Calculated properties

- GeSb2Se4 (space group R3m): the study of doping limits (r²SCAN+rVV10, against HSE06's band edges) n-type doping limit below the conduction-band bottom 0.47 eV, p-type doping limit above the valence-band top 0.07 eV
- GaAsSe (space group Pnma): the study of doping limits (r²SCAN+rVV10, against HSE06's band edges) n-type doping limit below the conduction-band bottom 0.43 eV, p-type doping limit above the valence-band top -0.19 eV, lower doping limit -0.19 eV
- lead tungsten oxide (PbW2O8) (space group #13): the study of doping limits (r²SCAN, against HSE06's band edges) n-type doping limit below the conduction-band bottom -0.23 eV, p-type doping limit above the valence-band top 1.72 eV
- AgIn2AsS2 (space group I-4m2): the study of doping limits (r²SCAN, against HSE06's band edges) n-type doping limit below the conduction-band bottom -0.66 eV, p-type doping limit above the valence-band top 0.59 eV, higher doping limit 0.59 eV